* Y3MgAl2 [No. 123]: r2SCAN meta-GGA mean Bader charge (Y) 1.27 e, mean Bader charge (Mg) -0.50 e, mean Bader charge (Al) -1.65 e
* La4Rh2I [No. 166]: r²SCAN+rVV10 mean Bader charge (La) 1.14 e, mean Bader charge (Rh) -1.88 e, mean Bader charge (I) -0.82 e
* Bi2Cu5B4O14 [No. 2]: r²SCAN+U mean Bader charge (Bi) 1.92 e, mean Bader charge (Cu) 1.23 e, mean Bader charge (B) 2.42 e, mean Bader charge (O) -1.40 e
* Y3Ga5 [No. 63]: r2SCAN meta-GGA mean Bader charge (Y) 1.57 e, mean Bader charge (Ga) -0.94 e
* BaGaSn3 [No. 107]: r2SCAN meta-GGA mean Bader charge (Ba) 1.29 e, mean Bader charge (Ga) -0.19 e, mean Bader charge (Sn) -0.37 e
* Ti2FeNiPt2Ga2 [No. 115]: r2SCAN meta-GGA mean Bader charge (Ti) 1.48 e, mean Bader charge (Fe) -0.09 e, mean Bader charge (Ni) -0.38 e, mean Bader charge (Pt) -1.58 e, mean Bader charge (Ga) 0.33 e
* Ba2AuTe2F2 [P-4m2]: r²SCAN+rVV10 mean Bader charge (Ba) 1.57 e, mean Bader charge (Au) -0.40 e, mean Bader charge (Te) -0.50 e, mean Bader charge (F) -0.87 e
* Cs3NaTh2S6 [C2/m]: r²SCAN+rVV10 mean Bader charge (Cs) 0.79 e, mean Bader charge (Na) 0.87 e, mean Bader charge (Th) 2.38 e, mean Bader charge (S) -1.33 e
* C2H9ClFeN3O3S [No. 2]: r²SCAN+rVV10 mean Bader charge (Fe) 0.99 e, mean Bader charge (C) 0.11 e, mean Bader charge (O) -0.72 e, mean Bader charge (N) -0.36 e, mean Bader charge (H) 0.33 e, mean Bader charge (S) -0.26 e
* NOCl [P21/c]: r²SCAN+rVV10 mean Bader charge (N) 0.74 e, mean Bader charge (Cl) -0.38 e, mean Bader charge (O) -0.37 e
* CaHgAl2Br8 [No. 148]: r²SCAN+rVV10 mean Bader charge (Ca) 1.58 e, mean Bader charge (Hg) 0.00 e, mean Bader charge (Al) 2.36 e, mean Bader charge (Br) -0.79 e
* ScTi2NiCu2Al3 [No. 38]: r2SCAN meta-GGA mean Bader charge (Sc) 1.54 e, mean Bader charge (Ti) 1.33 e, mean Bader charge (Ni) -3.24 e, mean Bader charge (Cu) -2.29 e, mean Bader charge (Al) 1.20 e
* Ni6GaAl [No. 123]: r2SCAN meta-GGA mean Bader charge (Ni) -0.42 e, mean Bader charge (Ga) 0.46 e, mean Bader charge (Al) 2.06 e
* OsSbSe [No. 14]: r2SCAN meta-GGA mean Bader charge (Os) -0.13 e, mean Bader charge (Sb) 0.51 e, mean Bader charge (Se) -0.38 e
* C5H7FO4 [P21/c]: r²SCAN+rVV10 mean Bader charge (C) 0.95 e, mean Bader charge (H) 0.09 e, mean Bader charge (O) -1.19 e, mean Bader charge (F) -0.67 e
* marcasite-type manganese diantimonide: r2SCAN meta-GGA mean Bader charge (Mn) 0.58 e, mean Bader charge (Sb) -0.29 e